Simulation summary

P-3m1 TiSe2(0001) on Pm-3m YZn(110)
functional: r²SCAN+rVV10
W$_{sep}$: 1.88 J/m²
shortest film–substrate distance: 2.55 angstrom
contact potential across the interface: 1.76 eV

BaAg$_{5}$ (0001)/BaF$_{2}$ (111)
functional: r²SCAN+rVV10
remark: this method failed a lab check: work of separation
W$_{sep}$: 0.454 J/m²